Calculated properties

formula, symmetry, case, method, result
VIr2Te4Se2, Cm, -, N12, D(E) averaged from about 0.4 eV below to about 0.4 eV above EF 0.555 states/eV per atom; spin polarization near the Fermi level 25.65 %; largest on-site spin moment 1.398 Bohr magnetons
La₃Ti₄O₁₂, Amm2, "neutral vacant lanthanum site (site 3 of 3), 38-atom host supercell", r2SCAN meta-GGA, D(E) averaged from about 0.4 eV below to about 0.4 eV above EF 0.434 states/eV per atom
Ba3SrMg4, P4/mmm, "neutral H interstitial, 32-atom cell", DFT (PBEsol), D(E) averaged from about 0.4 eV below to about 0.4 eV above EF 0.917 states/eV per atom
ordered BaSn₀.₇₅Ge₂.₂₅, Cm, -, r2SCAN+SOC, D(E) averaged from about 0.4 eV below to about 0.4 eV above EF 0.386 states/eV per atom
BaFe2Al9, P6/mmm, -, HISS, D(E) averaged from about 0.4 eV below to about 0.4 eV above EF 0.441 states/eV per atom
Mo2GaC MAX phase, P63/mmc, "Bi substituting for Mo, 1 in 16", r2SCAN+SOC, D(E) averaged from about 0.4 eV below to about 0.4 eV above EF 0.574 states/eV per atom
SrIr₂GaSn, Cmme, "lead at the tin position, 1 of 6 replaced", HSE12, D(E) averaged from about 0.4 eV below to about 0.4 eV above EF 0.308 states/eV per atom
Ta8Ni3Pt, P422, -, vdW-DF-cx, D(E) averaged from about 0.4 eV below to about 0.4 eV above EF 0.875 states/eV per atom; ΔH_mix relative to Ta₂Ni (I4/mcm) and Ta₂Pt (I4/mcm) -5.002 meV atom⁻¹
LaPt₄Zn, F-43m, "neutral nitrogen in an interstitial position, 24-atom host supercell", HSE06 hybrid DFT, D(E) averaged from about 0.4 eV below to about 0.4 eV above EF 0.327 states/eV per atom
Ti4Mo4C3N5, P3m1, -, HSE12s, D(E) averaged from about 0.4 eV below to about 0.4 eV above EF 0.388 states/eV per atom
Y₂Sn₃Sb, I4₁/amd, "neutral vacant yttrium site, 24-atom host supercell", r2SCAN meta-GGA, D(E) averaged from about 0.4 eV below to about 0.4 eV above EF 0.460 states/eV per atom
TaVN, P3m1, -, HSE06 hybrid DFT, D(E) averaged from about 0.4 eV below to about 0.4 eV above EF 0.377 states/eV per atom
Mg₄IrCu₃, P4/mmm, -, vdW-DF-cx, D(E) averaged from about 0.4 eV below to about 0.4 eV above EF 0.373 states/eV per atom
rock salt hafnium carbide, -, -, rVV10, D(E) averaged from about 0.4 eV below to about 0.4 eV above EF 0.139 states/eV per atom
TiFe₃C, Pm-3m, "neutral titanium-on-iron antisite, 35-atom host supercell", r2SCAN meta-GGA, D(E) averaged from about 0.4 eV below to about 0.4 eV above EF 0.604 states/eV per atom
Zr₆PtSb₂, P31m, -, HSE06 hybrid DFT, D(E) averaged from about 0.4 eV below to about 0.4 eV above EF 0.492 states/eV per atom
W2MoVO8, Cmm2, -, DFT (PBEsol), D(E) averaged from about 0.4 eV below to about 0.4 eV above EF 0.403 states/eV per atom; G_VRH 130.7 GPa; Young's modulus E in the Hill approximation 340.4 GPa; Poisson's ratio (Voigt–Reuss–Hill average) 0.302; longitudinal sound velocity vl (polycrystalline) 7.418 km s⁻¹; transverse elastic wave velocity in the polycrystal 3.952 km s⁻¹
Fe11CoB4, Pm, -, r2SCAN meta-GGA, D(E) averaged from about 0.4 eV below to about 0.4 eV above EF 0.518 states/eV per atom; spin polarization near the Fermi level -45.77 %; largest on-site spin moment 2.717 Bohr magnetons; ΔH_mix relative to Fe₃B (Pnma) and Co₃B (Pnma) 8.764 meV atom⁻¹
Ti₃Nb₂W₂N₇, P3m1, -, vdW-DF3-opt2, D(E) averaged from about 0.4 eV below to about 0.4 eV above EF 0.380 states/eV per atom
Sr₆IrRh, Amm2, -, r2SCAN+D3(BJ), D(E) averaged from about 0.4 eV below to about 0.4 eV above EF 0.569 states/eV per atom
HfVCo₄, F-43m, -, HSE06 hybrid DFT, D(E) averaged from about 0.4 eV below to about 0.4 eV above EF 0.419 states/eV per atom; spin polarization near the Fermi level -21.81 %; largest on-site spin moment 1.685 Bohr magnetons
Zr2AlSi2, P-1, "Zn substituting for Al, 1 in 6", DFT (PBEsol), D(E) averaged from about 0.4 eV below to about 0.4 eV above EF 0.407 states/eV per atom
Ti₂Si₃, Fmmm, -, HSEsol, D(E) averaged from about 0.4 eV below to about 0.4 eV above EF 0.248 states/eV per atom
Zr₆AuBi₂, P31m, -, AM05, D(E) averaged from about 0.4 eV below to about 0.4 eV above EF 0.762 states/eV per atom